Simulation summary

At the r²SCAN+rVV10 level, beta-CsPbIBr2 shows an average Bader volume of Cs of 42.5 Å^3, an average Bader volume of Pb of 25.0 Å^3, an average Bader volume of I of 54.4 Å^3 and an average Bader volume of Br of 42.6 Å^3.

According to r2SCAN, MoPd2Si3 (Pmc21) has an unscreened free-electron (Drude) plasma energy of 3.43 eV, a minimum Drude plasma frequency over polarization directions of 2.17 eV, a position of the lowest plasmon resonance of 19.91 eV, a solar absorptivity of the opaque material of 53 %, a luminous transmittance of a 10 nm thick film of 25 % and a width of the energy range where the principal components of Re ε differ in sign of 0.00 eV.

According to r2SCAN, SrAl2S4 (Fddd) has an average Sr Bader charge of 1.60 e, an average Al Bader charge of 2.35 e and an average S Bader charge of -1.57 e.

According to r²SCAN+rVV10, 119Sn Mössbauer spectroscopy of SnSbTeSe2 (P21/m) has a δ(Sn) relative to CaSnO3 or SnO2 of 2.69 mm/s, a QS(Sn) of 0.42 mm/s, an EFG tensor eigenvalue Vzz for Sn of -4.40 ×10²¹ V/m² and a η of the EFG at Sn of 0.95.